Simulation summary

LDA predicts that ordered Ba₀.₅Sr₀.₅Al in No. 63 has an energy of formation of -0.2 eV/atom.
HSE06 predicts that Rb₂SbSnH in No. 11 has an energy of formation of -0.3 eV/atom.
PBEsol predicts that ZnSe in No. 160 has an energy of formation of -0.7 eV/atom. As measured, ZnSe (F-43m) has a formation enthalpy of -163 kJ/mol (298 K).
HSE06 gives Zr₄Co₃RuSi₄ in No. 2 (remark: doubtful: it includes the strain energy of another functional's geometry) an energy of formation of -0.8 eV/atom.
TM gives Ti₇VCN₇ in No. 160 (remark: doubtful: it includes the strain energy of another functional's geometry) an energy of formation of -1.6 eV/atom.
vdW-DF3-opt1 gives SrSc4Zn5 in P4/mmm (remark: doubtful: it includes the strain energy of another functional's geometry) an energy of formation of -0.3 eV/atom.
PBEsol predicts that Cs₄Re₆Se₁₃ in No. 15 has an energy of formation of -0.7 eV/atom.
PET-MAD-S 1.6 (machine-learned potential) gives Rh₂Pt₃ in No. 139 an energy of formation of -0.1 eV/atom.
r²SCAN predicts that Co₈LiZn₃Ge₄ in No. 139 has an energy of formation of 0.0 eV/atom.
r²SCAN gives Rh5CoAl4 in P4/mmm an energy of formation of -0.9 eV/atom.
PBEsol predicts that V₃Co₇ in No. 12 has an energy of formation of -0.2 eV/atom.
LDA gives ScPt₂Zn in No. 123 (remark: doubtful: it includes the strain energy of another functional's geometry) an energy of formation of -1.0 eV/atom.
HSE06 predicts that Cu₈Ni₄In₃Sn in No. 107 has an energy of formation of -0.1 eV/atom.
r²SCAN gives LaNiGe₂ in No. 63 an energy of formation of -0.8 eV/atom.
HSE06 gives Ca₃HfTi₂Ir₃Ga₃ in No. 44 an energy of formation of -0.5 eV/atom.
r²SCAN gives Rb₂MgSnTe₄ in No. 121 an energy of formation of -0.9 eV/atom.